{"formula": "SrMg2CrN4", "sg": "Pmn2_1, orthorhombic", "case": "point defect S_N (site 1 of 3), 1 of 16 replaced", "xc": "GW (G0W0 from r2SCAN)", "calculated E_gap (HOMO-LUMO) [eV]": 1.461}
{"formula": "elemental mercury", "sg": "P6_3/mmc, hexagonal", "case": "point defect Cd_Hg (site 1 of 2), 6.25% Cd doping", "xc": "DFT-HSE06", "calculated E_gap (HOMO-LUMO) [eV]": 0.000}
{"formula": "W2SeTe3", "sg": "P-6m2", "case": "Bi substituting for W (site 1 of 3), 1 in 12", "xc": "MS-PBEl", "remark": "doubtful: the moment doesn't fit the electron count, so bands are partly filled on this k-mesh", "calculated E_gap (HOMO-LUMO) [eV]": 0.000}
{"formula": "MgInBi", "sg": "F-43m, cubic", "case": "neutral point defect Mg_i, periodic cell with 24 atoms", "xc": "WC", "calculated E_gap (HOMO-LUMO) [eV]": 0.000}
{"formula": "CaMn2SnO6", "sg": "R3, rhombohedral", "case": "point defect Cd_Mn (site 2 of 2), 1 of 8 replaced", "xc": "r2SCAN+rVV10", "calculated E_gap (HOMO-LUMO) [eV]": 0.540}
{"formula": "Ba6Ni5O15", "sg": "R32, rhombohedral", "xc": "DFT-PBEsol", "calculated E_gap (HOMO-LUMO) [eV]": 0.057}
{"formula": "Cd5Hg3Se4Te4", "sg": "Pm", "case": "As substituting for Te (site 1 of 4), 1 in 8", "xc": "r2SCAN+rVV10", "calculated E_gap (HOMO-LUMO) [eV]": 0.000}
{"formula": "SnGeSeTe", "sg": "Pm", "case": "neutral Sn-on-Te antisite, 32-atom cell", "xc": "DFT (LDA)", "calculated E_gap (HOMO-LUMO) [eV]": 0.000}